Calculations on rhombohedral In3Al2P4As (R3m) with SevenNet-0 (machine-learned potential) yield a lowest q = 0 optical phonon frequency ν_opt (minus sign if imaginary) of 33.19 cm^-1.

Calculations on rhombohedral Mg2Cd5Se2Te5 (R3m) with PET-OMat-S (machine-learned potential) yield a lowest q = 0 optical phonon frequency ν_opt (minus sign if imaginary) of 17.82 cm^-1.

Calculations on hexagonal Nb4InSnC2 (P-6m2) with HSE06 hybrid DFT yield a lowest q = 0 optical phonon frequency ν_opt (minus sign if imaginary) of 72.18 cm^-1.

With MACE-MPA-0 (machine-learned potential), we obtain for Ti5IrGa2 (I4/mmm) a lowest q = 0 optical phonon frequency ν_opt (minus sign if imaginary) of 82.07 cm^-1.

Calculations on Zr6C3N2 (C2/m) with MACE-MPA-0 (machine-learned potential) yield a lowest q = 0 optical phonon frequency ν_opt (minus sign if imaginary) of 147.8 cm^-1.

Calculations on hexagonal Al2SeS (P-6m2) with r²SCAN+D3(BJ) yield a lowest q = 0 optical phonon frequency ν_opt (minus sign if imaginary) of 23.81 cm^-1.

Calculations on BaLuTe2Cl (P4/mmm) with PET-MAD-S 1.6 (machine-learned potential) yield a lowest q = 0 optical phonon frequency ν_opt (minus sign if imaginary) of -29.81 cm^-1.

With DFT (PBEsol), we obtain for La2Ni2SnSiC2 (P4mm) a lowest q = 0 optical phonon frequency ν_opt (minus sign if imaginary) of 86.73 cm^-1.

Calculations on monoclinic InGaAlSb3 (Cm) (+3% uniaxial strain along [001], other dimensions held) with SevenNet-0 (machine-learned potential) yield a lowest q = 0 optical phonon frequency ν_opt (minus sign if imaginary) of 49.23 cm^-1.

With DFT (PBEsol), we obtain for monoclinic Mg2InAl2 (P2/m) a lowest q = 0 optical phonon frequency ν_opt (minus sign if imaginary) of 66.35 cm^-1.

With PET-OMat-S (machine-learned potential), we obtain for Hf2CrRh (P4/mmm) a lowest q = 0 optical phonon frequency ν_opt (minus sign if imaginary) of 86.42 cm^-1.

Calculations on monoclinic In2Se3S2 (Cm) with PET-OMAD-S (machine-learned potential) yield a lowest q = 0 optical phonon frequency ν_opt (minus sign if imaginary) of 57.06 cm^-1.

With HSE06 hybrid DFT, we obtain for Ca2Rh (Pnma) a lowest q = 0 optical phonon frequency ν_opt (minus sign if imaginary) of 43.38 cm^-1.

With PET-MAD-S 1.6 (machine-learned potential), we obtain for rhombohedral Sn4SSe2Te (R3m) a lowest q = 0 optical phonon frequency ν_opt (minus sign if imaginary) of 34.66 cm^-1.

With PET-OMat-S (machine-learned potential), we obtain for monoclinic Zn5SnS5Se (Pm) a lowest q = 0 optical phonon frequency ν_opt (minus sign if imaginary) of 43.99 cm^-1.

With DFT (PBEsol), we obtain for hexagonal ZrRhAl (P-62m) a lowest q = 0 optical phonon frequency ν_opt (minus sign if imaginary) of 106.0 cm^-1.

With HSE06 hybrid DFT, we obtain for tetragonal Au2AgSn (P4/mmm) a lowest q = 0 optical phonon frequency ν_opt (minus sign if imaginary) of 59.81 cm^-1.

Calculations on orthorhombic AgAlTe2 (silver aluminium telluride) (Amm2) with MACE-MPA-0 (machine-learned potential) yield a lowest q = 0 optical phonon frequency ν_opt (minus sign if imaginary) of 13.73 cm^-1.

Calculations on orthorhombic Ga2In4AsSb5 (Pmm2) with DFT (PBEsol) yield a lowest q = 0 optical phonon frequency ν_opt (minus sign if imaginary) of 32.61 cm^-1.

With DFT (PBEsol), we obtain for tetragonal In2AsAl2P5 (I-4m2) a lowest q = 0 optical phonon frequency ν_opt (minus sign if imaginary) of 49.49 cm^-1.

Calculations on C18H12N6NiS4 (P-1) (at 2 GPa) with r²SCAN+D3(BJ) yield a lowest q = 0 optical phonon frequency ν_opt (minus sign if imaginary) of 52.49 cm^-1.

With DFT (PBEsol), we obtain for monoclinic Ni6AgCu (C2/m) a lowest q = 0 optical phonon frequency ν_opt (minus sign if imaginary) of 118.8 cm^-1.

With DFT (PBEsol), we obtain for Pb2CdS2Se (Imm2) a lowest q = 0 optical phonon frequency ν_opt (minus sign if imaginary) of -56.71 cm^-1.

With MACE-MPA-0 (machine-learned potential), we obtain for tetragonal VMo5Sn2 (P-4m2) a lowest q = 0 optical phonon frequency ν_opt (minus sign if imaginary) of 88.48 cm^-1.

Calculations on tetragonal Mg2Sc2Li (I4/mmm) with PET-OMat-S (machine-learned potential) yield a lowest q = 0 optical phonon frequency ν_opt (minus sign if imaginary) of 119.2 cm^-1.

With PET-OMat-S+D3(BJ) (machine-learned potential), we obtain for Mo2SSe3 (P3m1) (-1.5% biaxial strain in the (0001) plane) a lowest q = 0 optical phonon frequency ν_opt (minus sign if imaginary) of 26.33 cm^-1.

Calculations on trigonal Cs2PtF6 (cesium hexafluoroplatinate(IV)) (P-3m1) with DFT (PBEsol) yield a lowest q = 0 optical phonon frequency ν_opt (minus sign if imaginary) of 54.57 cm^-1, an average electronic part of the relative permittivity of 2.588, a long-wavelength refractive index n∞ averaged over polarisation directions of 1.609 and a signed birefringence (nε − nω) of -0.041. In the lab, it shows a refractive index of 1.573 (single crystal, middle principal value).

With PET-OMat-S (machine-learned potential), we obtain for BaBiCuTe2Se (Cmc21) a lowest q = 0 optical phonon frequency ν_opt (minus sign if imaginary) of 24.91 cm^-1.

With WC, we obtain for tetragonal ZrSiS (zirconium silicon sulfide) (P4/nmm) (-3% biaxial strain in the (110) plane) a lowest q = 0 optical phonon frequency ν_opt (minus sign if imaginary) of 135.9 cm^-1.

With SevenNet-l3i5+D3(BJ) (machine-learned potential), we obtain for tetragonal Au5FCl4 (I4/mmm) a lowest q = 0 optical phonon frequency ν_opt (minus sign if imaginary) of -74.54 cm^-1.

With HSE06+D3(BJ), we obtain for C8H18N2O4 (C2/m) a lowest q = 0 optical phonon frequency ν_opt (minus sign if imaginary) of -105.8 cm^-1.

Calculations on tetragonal Sn2CoN2 (I4/mmm) with MACE-MPA-0 (machine-learned potential) (remark: doubtful: it relaxed to a cell whose proportions differ from the given one's by over 8%) yield a lowest q = 0 optical phonon frequency ν_opt (minus sign if imaginary) of 50.58 cm^-1.